Mg2PbSiP4 (I-4) by HISS => electron effective mass m* 0.36 mₑ
monoclinic BaAg2SiS3Se (Cm) by HLE16 => electron effective mass m* 0.32 mₑ
trigonal SrSnSeO6 (P312) by r2SCAN meta-GGA => electron effective mass m* 0.49 mₑ
BaSrBi2O2Te3 (Cm) by HSE12s (remark: doubtful) => electron effective mass m* 0.37 mₑ
tetragonal K2CsSbO4 (I-4) by DFT (PBEsol) => electron effective mass m* 0.46 mₑ
rock-salt cesium fluoride (Fm-3m), -0.8% [001] uniaxial strain by r2SCAN meta-GGA => electron effective mass m* 0.41 mₑ
monoclinic Na2YBiTe2Se2 (P2/m) by DFT-LDA => electron effective mass m* 0.19 mₑ
monoclinic lithium scandium iodide (LiScI4) (P2/m) by r2SCAN meta-GGA (remark: doubtful) => electron effective mass m* 1.05 mₑ